Calculated properties

Formula & Case & Theory & Remark & Result \\
\hline
freestanding ZrO2 membrane with (111) faces and 6 cation layers, derived from the polar oIII polymorph (Pca2_1) & Ps along c, 1 × (OH⁻ on the + face, H⁺ on the − face) adsorbed per cell of area 46 Å² & r2SCAN+rVV10 & not checked against measurements & mean bond distance to the cations for 2-coordinate OH on the positively polarised face 2.27 Å; average Bader charge qB of OH bridging 2 cations on the positively polarised face -0.70 e \\
free-standing GeO2(101) thin film (rutile, P42/mnm, 6 cation layers) & 2 by 1 cell, each surface having taken up 2 HF for every 46 Å² & r2SCAN+rVV10 & not checked against measurements & average bond length of surface OH bridging 2 metal atoms 1.93 Å; average q_Bader of surface OH bound to 2 cations -0.59 e \\